Calculated properties

DFT (PBEsol) predicts that Au substituting for Fe in Mn3FeSi4 (space group R3) (1 in 4) has a density of states within about 0.4 eV of the Fermi level of 0.821 states/eV per atom, a spin polarisation near the Fermi level of -15.41 %, a net spin moment of the cell of 8.739 μB and a largest spin moment on one atom of 0.836 μB.

r2SCAN meta-GGA predicts that a Li atom occupying a Pd lattice site ($\mathrm{Li_{Pd}}$) (next to 4 Ag and 8 Pd) in monoclinic Pd$_{4}$Ag (space group C2/m) (1 in every 28 substituted) has a density of states within about 0.4 eV of the Fermi level of 1.271 states/eV per atom.

r2SCAN meta-GGA predicts that a P atom occupying an As lattice site ($\mathrm{P_{As}}$) in monoclinic MgPd$_{7}$Sb$_{2}$As$_{2}$ (space group C2/m) (1 in every 8 substituted) has a density of states within about 0.4 eV of the Fermi level of 0.419 states/eV per atom.

HSE06 hybrid DFT gives monoclinic MnCoNi$_{6}$ (space group C2/m) a density of states within about 0.4 eV of the Fermi level of 0.278 states/eV per atom, a spin polarisation near the Fermi level of -22.14 % and a largest spin moment on one atom of 3.905 μB.

DFT (PBEsol) predicts that tetragonal MoIr$_{5}$Al$_{4}$ (space group P4/mmm) (remark: doubtful) has a density of states within about 0.4 eV of the Fermi level of 0.285 states/eV per atom.

r2SCAN+rVV10 predicts that Cu substituting for Ni in Ru3IrNiAl5 (space group P4mm) (1 in 4) has a density of states within about 0.4 eV of the Fermi level of 0.437 states/eV per atom.

r2SCAN meta-GGA gives Sr2CuO3 (space group Immm) a density of states within about 0.4 eV of the Fermi level of 0.126 states/eV per atom.

DFT (PBEsol) gives a neutral Ti-site vacancy ($\mathrm{V_{Ti}}$) (site 2 of 4) in monoclinic Ti$_{3}$NbC$_{2}$N$_{2}$ (space group Pm) (supercell of 32 atoms) a density of states within about 0.4 eV of the Fermi level of 0.297 states/eV per atom.

r2SCAN meta-GGA gives monoclinic La$_{2}$Pt$_{3}$Zn$_{2}$ (space group P2$_{1}$/m) a density of states within about 0.4 eV of the Fermi level of 0.496 states/eV per atom.

optPBE-vdW gives a Hg atom occupying an In lattice site ($\mathrm{Hg_{In}}$) in orthorhombic Ta$_{7}$In (space group Cmmm) (Hg doping level: 16.7%) a density of states within about 0.4 eV of the Fermi level of 0.858 states/eV per atom.

OFR2 gives a neutral Zr-site vacancy ($\mathrm{V_{Zr}}$) (next to 12 Zr) in hexagonal YZr$_{11}$ (space group P6/mmm) (supercell of 36 atoms) a density of states within about 0.4 eV of the Fermi level of 1.276 states/eV per atom.

r2SCAN+SOC gives monoclinic Mo$_{3}$Re$_{2}$S$_{10}$ (space group Cm) (remark: doubtful: the average over energy may be far from the value at the Fermi level itself, and can even change the other way) a density of states within about 0.4 eV of the Fermi level of 0.326 states/eV per atom.

DFT (PBEsol) gives a Ge atom occupying an As lattice site ($\mathrm{Ge_{As}}$) in orthorhombic Sr$_{5}$Si$_{2}$As (space group Fmmm) (1 in every 4 substituted) a density of states within about 0.4 eV of the Fermi level of 0.400 states/eV per atom.

r2SCAN meta-GGA gives a neutral Ga vacancy (3-fold site) in SrGa6 (space group P4/mmm) (28-atom cell) a density of states within about 0.4 eV of the Fermi level of 0.278 states/eV per atom.

DFT (PBEsol) predicts that a neutral Sc vacancy in LaScNi2Sn2 (space group C2/m) (24-atom cell) has a density of states within about 0.4 eV of the Fermi level of 0.730 states/eV per atom.

DFT (PBEsol) predicts that tetragonal CaCu$_{4}$Al$_{8}$ (space group I4/mmm) has a density of states within about 0.4 eV of the Fermi level of 0.234 states/eV per atom.

HISS gives a Mg atom occupying an Ag lattice site ($\mathrm{Mg_{Ag}}$) in triclinic CaAu$_{10}$Ag$_{2}$ (space group P-1) (1 in every 4 substituted) a density of states within about 0.4 eV of the Fermi level of 0.223 states/eV per atom.

HSE06 hybrid DFT predicts that a neutral Nb-on-W antisite in Ta2NbWC2 (space group P3m1) (24-atom cell) has a density of states within about 0.4 eV of the Fermi level of 0.271 states/eV per atom.

DFT (PBEsol) gives Ti2V3W (space group R-3m) a density of states within about 0.4 eV of the Fermi level of 1.716 states/eV per atom.

DFT (PBEsol) gives orthorhombic W$_{4}$Ru$_{3}$Ir (space group Fmm2) a density of states within about 0.4 eV of the Fermi level of 0.969 states/eV per atom and an energy of mixing from WIr and WRu in the Pmma structure of -3.524 meV/atom.

r2SCAN+SOC gives Se substituting for N in Hf3AlN (space group Cmcm) (1 in 6) a density of states within about 0.4 eV of the Fermi level of 0.445 states/eV per atom.

r2SCAN meta-GGA gives tetragonal Ti$_{2}$MoPd (space group P4/mmm) a density of states within about 0.4 eV of the Fermi level of 0.696 states/eV per atom.

HSE06 hybrid DFT predicts that cubic Li$_{8}$Rh$_{4}$AlGa$_{3}$ (space group P-43m) has a density of states within about 0.4 eV of the Fermi level of 0.257 states/eV per atom.

r2SCAN+rVV10 gives Mn12Ge5 (space group R32) a density of states within about 0.4 eV of the Fermi level of 0.676 states/eV per atom, a spin polarisation near the Fermi level of -47.75 % and a largest spin moment on one atom of 3.797 μB.